LAK on r2SCAN geometries run on melt-quenched amorphous InGaZnO4 (quench rate 270 K/ps), Zn atom (bonded to 4 O; 2.91 Å from the defect) at interstitial H (charge +1; as a hydroxyl; nearest metals Ga at 2.4 Å, Zn at 2.4 Å, Zn at 2.6 Å, Zn at 2.9 Å and Zn at 3.2 Å) (remark: such values missed their lab check; a learned potential made the glass) finished: ⁶⁷Zn quadrupolar coupling constant C_Q = -24.4 MHz